Simulation summary

compound  space group  case  theory  remark  result
Fe2PCl  -  isolated sheet, +1% uniaxial strain along a shortest lattice vector  PBEsol  doubtful: the cells may differ in a second way, such as a distortion that only some of them made, so their differences needn't come from the stated change  work function 5.5 eV
Mg2Ni  I4/mcm  -  MACE-MPA-0 (machine-learned potential)  without LO-TO splitting  highest zone-center phonon 265 cm⁻¹